Calculated properties

Q: What does rev-vdW-DF2 give for scission of a ring bond in cyclo[CCCH2CHCCCHCH]*, yielding CCH2CHCCCHCHC*, on Ir(100) (remark: this method missed its lab check)?
A: The activation energy (Ea) relative to the adsorbed reactant state is 1.25 eV.

Q: What does r2SCAN+rVV10//rev-vdW-DF2 give for Rh(CH2CHCH2)(CO)* dissociation into Rh(CH2CHCH2)* and CO* on Rh(100) (remark: the same calculation in rev-vdW-DF2 missed its lab check)?
A: The activation energy (Ea) relative to the adsorbed reactant state is 0.17 eV.

Q: What does RPBE//rev-vdW-DF2 give for *RuOF4 → *RuOF3 + *F on Ru(0001) predosed with hydrogen to 11.8 atoms nm⁻² (periodic surface cell of 1.02 square nanometres) (remark: the top lies below the separated reactants or products)?
A: The activation energy (Ea) relative to the adsorbed reactant state is -0.03 eV, the ETS − E(gas-phase reactant) is -1.30 eV and the ΔETS relative to the clean surface (gas-phase reference for both) is 1.54 eV.